When a nanosheet of diarsenic triselenide is calculated with DFT-r2SCAN, the calculated maximum bandgap in the neighbourhood of the Fermi energy is 0.909 eV and the calculated HOMO-LUMO gap is 0.909 eV.

We ran HISS on KPO2H2 [C2/c] and found that its calculated maximum bandgap in the neighbourhood of the Fermi energy is 7.491 eV and its calculated HOMO-LUMO gap is 7.491 eV.

When HgZn2SSe2 [Cm, No. 8] is calculated with DFT-r2SCAN, the calculated maximum bandgap in the neighbourhood of the Fermi energy is 0.892 eV and the calculated HOMO-LUMO gap is 0.892 eV.

When a neutral Se vacancy (4-fold site) in Cu2HfSSe2 [P-1, No. 2] (supercell of 24 atoms) is calculated with DFT-r2SCAN, the calculated maximum bandgap in the neighbourhood of the Fermi energy is 0.791 eV and the calculated HOMO-LUMO gap is 0.791 eV.

We ran r²SCAN0 on Hg4Zn2Se3Te3 [Pm] and found that its calculated maximum bandgap in the neighbourhood of the Fermi energy is 0.903 eV and its calculated HOMO-LUMO gap is 0.903 eV.

When Si substituting for S (site 1 of 3) in wurtzite-stannite Cu2ZnGeS4 [Pmn21] (1 in 16) is calculated with DFT-HSE06, the calculated maximum bandgap in the neighbourhood of the Fermi energy is 1.116 eV and the calculated HOMO-LUMO gap is 1.116 eV. Experiment gives undoped Cu2ZnGeS4 (orthorhombic, Pmn21) a band gap of 2.04 eV.

We ran B1WC on a neutral C vacancy (site 1 of 3) in GeSi2C2Sn [P1] (24-atom cell) (remark: doubtful) and found that its calculated maximum bandgap in the neighbourhood of the Fermi energy is 0.313 eV and its calculated HOMO-LUMO gap is 0.313 eV.

When Cu2ZnSiS2Te2 [C2, No. 5] is calculated with HSE12+SOC, the calculated maximum bandgap in the neighbourhood of the Fermi energy is 2.070 eV and the calculated HOMO-LUMO gap is 2.070 eV.